formula & space group & case & method & result \\
\hline
Hf1 Ru2 Sc1 & P4/mmm & - & GGA-PBEsol & density of states within about 0.2 eV of the Fermi energy 0.458 states/eV per atom; mean carrier speed at the Fermi energy 6.062 10⁵ m/s \\
Ge1 O8 Si1 Sn2 & Cmm2 & -2.4% biaxial strain in the (010) plane & GGA-PBE & hole eff. mass (directional harmonic avg.) 1.619 m0 \\